Task: estimate the DFT (r2SCAN) result for GeO2 (germania) (No. 5).
Answer: Ge–O nearest-neighbor distance 1.74 angstrom

Task: estimate the r2SCAN+rVV10 result for Tl4Y3ScS8 (No. 166).
Answer: formation energy per atom -1.70 eV/atom